DFT results

When the tetragonal InGaP2(112) [zincblende (110)]/hexagonal WS2(0001) interface is calculated with r2SCAN+rVV10, the work of separation per unit area is 0.26 J m-2, the smallest cross-interface atomic separation is 3.30 Å and the interface dipole potential is 0.03 eV. When Im-3m Cr(110) on Pm-3m FeNi3(110) is calculated with r2SCAN+rVV10, the work of separation per unit area is 4.53 J m-2, the smallest cross-interface atomic separation is 2.37 Å and the contact potential difference Φ(Cr) − Φ(FeNi3) is 0.59 eV. We ran r2SCAN+rVV10 on the orthorhombic MoP2(010)/orthorhombic ScSi(001) interface and found that its work of separation per unit area is 1.78 J m-2, its smallest cross-interface atomic separation is 2.21 Å and its contact potential difference Φ(MoP2) − Φ(ScSi) is 1.19 eV. We ran r2SCAN+rVV10 on the tetragonal ZnGeAs2(110)/tetragonal MgSiAs2(110) interface and found that its work of separation per unit interface area is 1.71 J m-2, its min. cross-interface atomic distance is 2.36 Å and its interface dipole energy is 0.31 eV. When the cubic YPt3(110)/pyrochlore Gd2Ti2O7(110) interface is calculated with r2SCAN+rVV10 (remark: this method failed a lab check: work of separation), the work of separation per unit area is 1.31 J m-2. We ran r2SCAN+rVV10 on the tetragonal CuBSe2(110)/orthorhombic Ba3P4(010) interface and found that its work of separation per unit area is 0.53 J m-2, its smallest cross-interface atomic separation is 2.21 Å and its interface dipole potential is 1.26 eV. We ran r2SCAN+rVV10 on Pnma LaRhO3(110) on I41/amd BaCu2O2(100) and found that its work of separation per unit area is 1.59 J m-2, its smallest cross-interface atomic separation is 1.97 Å and its interface dipole potential is 0.40 eV. We ran r2SCAN+rVV10 on the cubic Sc3InN(110)/orthorhombic SiSe2(010) interface (remark: this method failed a lab check: work of separation) and found that its work of separation per unit area is 1.87 J m-2. When the monoclinic CuAl(001)/tetragonal AgGaS2(101) interface is calculated with r2SCAN+rVV10 (remark: this method failed a lab check: work of separation), the work of separation per unit area is 1.53 J m-2. When the tetragonal Ba4Sb2O(001)/tetragonal AlInAs2(001) [zincblende (100)] interface is calculated with r2SCAN+rVV10, the work of separation per unit area is 0.85 J m-2, the smallest cross-interface atomic separation is 2.82 Å and the interface dipole potential is -1.06 eV. We ran r2SCAN+rVV10 on the AuCu3-type TmIn3(111)/rhombohedral MoS2(0001) interface (remark: this method failed a lab check: work of separation) and found that its work of separation per unit area is 0.65 J m-2. When the cubic Ca(110)/chalcopyrite AgGaTe2(101) interface is calculated with r2SCAN+rVV10 (remark: this method failed a lab check: work of separation), the work of separation per unit area is 1.83 J m-2. We ran r2SCAN+rVV10 on the orthorhombic CuTe(001)/cubic Fe(110) interface and found that its work of separation per unit area is 1.51 J m-2, its smallest cross-interface atomic separation is 2.51 Å and its contact potential difference Φ(CuTe) − Φ(Fe) is -0.42 eV. When Fd-3m HfMo2(110) on P42/mnm IrO2(100) is calculated with r2SCAN+rVV10, the work of separation per unit area is 5.67 J m-2, the smallest cross-interface atomic separation is 1.98 Å and the contact potential difference Φ(HfMo2) − Φ(IrO2) is -2.16 eV. When the rhombohedral Al2O3(0001)/pyrite-type RuTe2(111) interface is calculated with r2SCAN+rVV10, the work of separation per unit area is 0.66 J m-2, the smallest cross-interface atomic separation is 2.72 Å and the interface dipole potential is 0.52 eV. We ran r2SCAN+rVV10 on the orthorhombic SrH2(001)/tetragonal MgH2(110) interface and found that its work of separation per unit area is 0.84 J m-2, its smallest cross-interface atomic separation is 1.96 Å and its interface dipole potential is -1.10 eV.